formula; system; theory; remark; result
free-standing (111) slab of polar orthorhombic (Pca21) ZrO2 with 5 cation layers; polarization axis c, lattice free to relax in plane, areas based on the as-cleaved geometry, adsorbate-free; r2SCAN+rVV10; "not checked against measurements; includes the effect of the field from its faces' net charge"; "slab energy in excess of the bulk crystal divided by the total area of both surfaces 1.557 J m⁻²; energy with respect to the bulk monoclinic (P21/c) phase 479.6 meV per cation"
free-standing (001) slab of polar orthorhombic (Pca21) Hf0.5Zr0.5O2 with 2 cation layers; polar axis c, Hf and Zr in alternate planes, 1×2 cell, with 1 × (O²⁻ added on the positive face and O²⁻ taken off on the negative face) per 53 Å² cell, faces named by its polarization as cut; LDA on r2SCAN+rVV10 geometries; "not checked against measurements; the film left that phase as it relaxed, and what it became depends on the search"; "slab energy in excess of the bulk crystal divided by the total area of both surfaces 1.377 J m⁻²; energy with respect to the bulk monoclinic (P21/c) phase 1180.0 meV per cation; vacuum level on the side the polarization points toward minus that on the opposite side 0.00 eV"